Formula, System, Method, Remark, lg(k/s⁻¹) per bond from Eyring theory at 80 °C and c(etchant) = 1 mol/L
Si–Si bond oxidation in Si(SiH3)3-SiH3 (Si cluster model) by aqueous HO2⁻, "3 further explicit waters, etchant at 1 mol/L, multistep oxidation", r²SCAN-D4/SMD//B3LYP-D4, this method missed its lab check; the change with temperature is unreliable, 5.4